DFT results

Calculations on Ti(C2H5)CpCl2 adsorbed on Al-terminated Al3Ti(110) with rev-vdW-DF2 (remark: a bond is so stretched that an adsorbate may be little more than its pieces) yield a minimum Ti(ads)-Ti(surf) bond distance of 2.66 Å, a shortest Ti–Al bond length between adsorbate and surface of 2.78 Å, a shortest C–Al bond length between adsorbate and surface of 2.16 Å, a shortest Cl–Al bond length between adsorbate and surface of 2.41 Å, a length of the Ti–C bond in the adsorbed state of 2.42 Å and a length of the Ti–H bond in the adsorbed state of 2.08 Å.